Simulation summary

At the TASK level, oxygen vacancy near the Al2O3/In0.5Ga0.5As(110) interface (2.5 Å into the amorphous Al2O3 from interface 2, the lower (110) face of In0.5Ga0.5As against Al2O3, at a site bonded to 3 Al) (remark: one site in one model; one charge is only metastable; not converged with the cell's size; the same calculation in HSE06 missed its lab check) shows a transition level above valence band of In0.5Ga0.5As (+1/0) of -0.57 eV.

At the TASK level, Ga vacancy (V_Ga) near the heterojunction of pseudomorphic In0.5Ga0.5As with InP(001) (2.3 Å into the In0.5Ga0.5As from interface 1, site bonded to 4 As) (remark: one site in one model; the defect moves or rebonds away from this site; not converged with the cell's size; the same calculation in HSE06 missed its lab check) shows a transition level above valence band of In0.5Ga0.5As (+1/-2) of 0.35 eV.